DFT results

Compound, Space group, Case, Functional, Remark, Phonon thermal conductivity degradation (T = 300 K) [%], Increase in inverse thermal conductivity at room temperature [m K/kW]
beta-SiC, -, "titanium substituting for silicon (Ti_{Si}), electrically neutral, 1x10^20 defects/cc", PBEsol (partly with r2SCAN force constants) + T-matrix and Boltzmann transport, "the same calculation in r2SCAN missed its lab check; may not be converged in the phonon mesh; from a small supercell, whose images affect the defect strongly", 46, 1.8
diamond cubic Si, "Fd-3m, #227", "yttrium at a substitutional site (Y_{Si}), 1×10²⁰ cm⁻³ defects in the +1 charge state, Y displaced from the lattice site on relaxation, without phonon–carrier scattering", HSE06 (partly with r2SCAN force constants) + T-matrix and Boltzmann transport, "the same calculation in r2SCAN missed its lab check on dopants that give free carriers; rough, as its electronic state depends on the k-points", 68, 12
β-Ga2O3, "C2/m, #12", "iron substituting for gallium (Fe_{Ga}), neutral defect with 5 unpaired electrons on the octahedrally coordinated Ga site, at 1×10²⁰ cm⁻³, orientation-averaged", HSE06 (partly with r2SCAN force constants) + T-matrix and Boltzmann transport, "the same calculation in r2SCAN missed its lab check; leaves out scattering by the defect's spin or reorientation; the change in the bonds probably reaches beyond the atoms calculated; probably a little high, from the phonon mesh", 0.54, 0.34